Si (Fd-3m, no. 227), tellurium replacing silicon at the Shockley partial of 30° character, Burgers vector 1/6⟨112⟩, line along ⟨110⟩, glide plane (111), core structure: glide set, with its core atoms paired along the line, one defect per 15.4 Å of line
functional: r²SCAN
remark: this method missed its lab check
defect–dislocation binding energy at E_F = E_V + 0.14 eV, positive for attraction: 0.31 eV
defect–dislocation binding energy at E_F = E_V + 0.73 eV, positive for attraction: 0.86 eV

Ir (Fm-3m), W on Ir's site at the 1/2⟨110⟩ 60° dislocation, Burgers vector 1/2⟨110⟩, line along ⟨110⟩, glide plane (111), one defect per 8.1 Å of line
functional: RPBE on PBEsol geometries
remark: the same calculation in r2SCAN missed its lab check in other metals
segregation energy to the dislocation, sign chosen so that positive means attraction: 0.30 eV

Mo (Im-3m, no. 229), Mn_Mo at a ⟨100⟩-type edge dislocation, Burgers vector b = ⟨100⟩, ξ = ⟨011⟩, glide on (011), linear defect density of 1 per 8.9 Å
functional: RPBE on PBEsol geometries
remark: the same calculation in r2SCAN missed its lab check in other metals
segregation energy to the dislocation, sign chosen so that positive means attraction: 1.26 eV

GaAs (F-43m, no. 216), substitutional O on the As site at the Ga-core 30° Shockley partial, Burgers vector 1/6⟨112⟩, line along ⟨110⟩, glide plane (111), core structure: glide set, with its core atoms paired along the line, one defect per 16.0 Å of line
functional: HSE06 on r2SCAN geometries
remark: the same calculation in r2SCAN missed its lab check in Si; includes the potential of a charged line, which depends on the cell
defect–dislocation binding energy at E_F = E_V + 0.42 eV, positive for attraction: 0.98 eV
defect–dislocation binding energy at E_F = E_V + 1.27 eV, positive for attraction: 0.80 eV